| crystal | system | method | remark | lower end of the band's harmonic frequency range [cm⁻¹] | harmonic wave number of the uppermost mode in the band [cm⁻¹] |
|---|---|---|---|---|---|
| hydroxylated α-cristobalite SiO2(101) (single silanols, 4.9 OH/nm²) | band of the umbrella of CH3 bonded to In (2 modes per cell) at the reacting site after the step Hf-O-H* + InMe3 → Hf-O-InMe2* + CH4 (earlier: HfCl4 binds at O-H and loses Cl as HCl, then H2O replaces the grafted group's Cl with OH, releasing HCl (three times)), simulation cell of 1.6 nm² | r²SCAN+rVV10 | such values missed their lab check in r2SCAN+rVV10; the product may have lower forms | 1180 | 1186 |